KNbWO6 (Cc) / r²SCAN / ε(0) 92.2
rubidium beryllium fluoroborate (R32) / r2SCAN+rVV10 / ε(0) 4.7
K2NiF4-type barium orthostannate / r²SCAN / ε(0) 17.4
Bi2SnS4 (R-3m) / r²SCAN / ε(0) 144.3
powellite (calcium molybdate) / r²SCAN / ε(0) 10.9 [observed: static permittivity = 10.79]
cubic sodium antimonide / r²SCAN / ε(0) 21.5
potassium metatitanate (Cmcm) / r2SCAN+rVV10 / ε(0) 11.8
NaBa(CO3)F (P-6m2) / r²SCAN / ε(0) 11.7
NaLi4I5 (Cmc2_1) / r2SCAN+rVV10 / ε(0) 4.7
beta-bismuth monoiodide / r2SCAN+rVV10 / ε(0) 16.9
Cs2LaYS4 (R-3m) / r²SCAN / ε(0) 12.2
sodium thioarsenite (P2_13) / r²SCAN / ε(0) 9.9